DFT results

| crystal | symmetry | system | functional | remark | result |
|---|---|---|---|---|---|
| beta-silicon nitride | - | Mg_Si-Si_N complex, charge -2, spin 1/2, on the N site with 3 Si at a mean 1.74 Å, about Cs symmetry, nucleus: N with 3 Si at 1.69 to 1.78 Å, 2.83 Å from the atom with the most spin, mean of 2 alike | HSE06 | - | ¹⁴N A-tensor eigenvalue of smallest magnitude 20.5 MHz; intermediate-magnitude principal value of the ¹⁴N hyperfine tensor 20.8 MHz; ¹⁴N hyperfine A-tensor eigenvalue with the largest absolute value 29.2 MHz; core polarisation term of the ¹⁴N isotropic HFCC -2.31 MHz |
| Ir at the Σ19 (116)[1-10] symmetric tilt grain boundary in bcc Mo | - | most stable interstitial site, one solute atom per 0.61 nm² | r²SCAN | this method missed its lab check | ΔE_seg (bulk Mo substitutional reference, negative = exothermic segregation) -1.58 eV |
| single cobalt adatom on Ta(110) whose surface layer is a quarter W | - | - | PBEsol | not checked against measurements; functionals disagree on its spin; the added element's arrangement is assumed | Ed (hopping, easiest direction) 0.871 eV |
| Si at the Σ9 (221)[1-10] symmetric tilt grain boundary in bcc W | - | one solute atom per 0.90 nm² | r²SCAN | not checked against measurements | segregation energy to the free surface, referenced to a substitutional solute in bulk W, without solute migration to another surface site after cleavage (negative favours segregation) -1.71 eV |
| interfacial diffusion of Cl at the Cu(111)/β-Si3N4(0001) coincidence interface | - | surface cell ratio 9:1, misorientation 0°, ε1 = -0.3% and ε2 = -0.3% in Si3N4 | RPBE | the same calculation in r2SCAN missed its lab check; an idealized interface; may depend on the cell's width | activation energy for migration of the Cl interstitial or interstitialcy along [-101] 1.12 eV; activation energy for migration of the Cl interstitial or interstitialcy along [1-21] 1.12 eV |
| a shorted capacitor of polar (Pca21) Hf0.5Zr0.5O2 (111) between Rh(111) electrodes | - | 6 cation planes thick, ordered alloy, fcc Rh strained to fit the film, abrupt single-domain model, polarization counted from cubic fluorite, with 1/2 O removed and 1/2 F added for each outermost cation at its top interface, polarized toward the top interface | LDA on r2SCAN+rVV10 geometries | not checked against measurements; includes any change in the interface's reconstruction | energy change from the stoichiometric interface (relative to O2 and F2 at 0 K, uncorrected) -0.26 eV per O replaced |
| monoclinic hafnium oxide | P2_1/c | Mg_Hf-Ta_Hf complex, charge -1, atom: Ta with 7 O at 1.90 to 2.24 Å, part of the defect | PBEsol ΔSCF on r2SCAN geometries | such values missed their lab check, which had only other elements; the frozen core may make Ta's shifts 10 to 20% too large | Ta 4f core-level shift with respect to Ta_Hf in the +1 charge state -0.57 eV |
| H-containing O vacancy near the interface of Al2O3 on an As-terminated In0.5Ga0.5As(001) surface | - | a-Al2O3 region, 1.0 Å from interface 1 (top face of As-terminated In0.5Ga0.5As(001) facing Al2O3) | HISS | one site in one model; includes a wider rearrangement of the stack; not checked against measurements | defect passivation energy with a reservoir of H2 molecules and a mid-gap Fermi level in In0.5Ga0.5As (negative for an exothermic reaction) 0.90 eV |